Computed values

Q: What does HSE06 give for Ta substituting for Nb in HfNbMo2N4 (P3m1) (1 in 4)?
A: The near-Fermi-level density of states (DOS, window half-width ≈ 0.4 eV) is 0.377 states/eV per atom.

Q: What does PBEsol give for Sn6Ni4Y (I-42m, tetragonal)?
A: The near-Fermi-level density of states (DOS, window half-width ≈ 0.4 eV) is 0.555 states/eV per atom.

Task: estimate the PBEsol result for the (001) surface plane of Zn4Ag4Ba (I4/m, tetragonal) (9.1 Å thick).
Answer: γ_surf 0.91 J/m²

Q: What does HSE06 give for the point defect O_i^× in WB2 (tungsten diboride) (R-3m, rhombohedral) (supercell of 36 atoms)?
A: The near-Fermi-level density of states (DOS, window half-width ≈ 0.4 eV) is 0.146 states/eV per atom.

Q: What does PBEsol give for the point defect P_i^× in NbCsP2O8 (C2/m, monoclinic) (36-atom host supercell, chemical potentials taken from the elemental phases)?
A: The energy of formation is 3.14 eV.

Task: estimate the LDA result for a 2D sheet of In2Sb2Se3Te3 (C2/m, monoclinic) (number of layers: 1).
Answer: near-Fermi-level density of states (DOS, window half-width ≈ 0.2 eV) 0.467 states/eV per atom

Q: What does r2SCAN+D3(BJ)-ATM give for the point defect Cu_Ga^× (3-fold site) in Ga3Cu2Zr2 (P2_1/m, monoclinic) (28-atom host supercell, chemical potentials taken from the elemental phases)?
A: The energy of formation is 1.35 eV.

Task: estimate the PBEsol+SOC result for Y substituting for Np in NpO2 (Fm-3m) (1 in 8) (remark: doubtful: the moment doesn't fit the electron count, so bands are partly filled on this k-mesh).
Answer: theoretical HOMO-LUMO gap 0.000 eV

Task: estimate the r2SCAN+SOC result for the point defect V_Cu^× (site 1 of 2) in Cu4Pt3 (R3, rhombohedral) (supercell of 28 atoms).
Answer: near-Fermi-level density of states (DOS, window half-width ≈ 0.4 eV) 0.678 states/eV per atom

Task: estimate the BEEF-vdW result for the (100) surface plane of Ga2NbTa2 (P4/mbm, tetragonal) (6.8 Å thick).
Answer: near-Fermi-level density of states (DOS, window half-width ≈ 0.2 eV) 0.841 states/eV per atom

Task: estimate the r²SCAN result for the (101) surface plane of Ru4NbHf5 (P4/mmm, tetragonal) (12.6 Å thick).
Answer: γ_surf 2.81 J/m²

Q: What does r2SCAN+rVV10 give for P substituting for Te (5-fold site) in TaCoTe2 (P21/c) (1 in 16)?
A: The near-Fermi-level density of states (DOS, window half-width ≈ 0.4 eV) is 0.686 states/eV per atom.

Task: estimate the HISS+SOC result for the (100) surface of NiBi4 (P4/nbm) (6.5 Å film).
Answer: theoretical Eg 0.00 eV

Task: estimate the r²SCAN result for the (10-10) surface plane of CoIr2Ru3 (P-3m1, trigonal) (6.9 Å thick).
Answer: γ_surf 2.90 J/m²

Task: estimate the PBEsol result for SrAu5Zn (I-4m2).
Answer: stiffness matrix element C33 216.9 GPa, stiffness matrix element C44 26.75 GPa, νH 0.384, speed of sound (longitudinal, polycrystalline) 3.377 km s⁻¹, speed of sound (shear waves, polycrystal) 1.468 km s⁻¹ and Debye characteristic temperature from elastic data 184.2 K

Task: estimate the HISS result for the (10-11) surface plane of Sn4AgCo2 (R-3m, rhombohedral) (10.7 Å thick).
Answer: WF 4.54 eV